Simulation summary

At the ωB97M-V//r²SCAN+rVV10 with a CCSD(T) cluster correction level, the reaction O-H* + GeH4 → O-GeH3* + H2 on a-SiO2 slab with 4.1 surface OH per nm² (1.45 nm² surface unit cell) (remark: r2SCAN+rVV10 missed its lab check on barriers; one patch of a glass that a learned potential made; the slab has a lower form) shows a transition-state level, with the zero of energy at the separated reactants of 1.56 eV.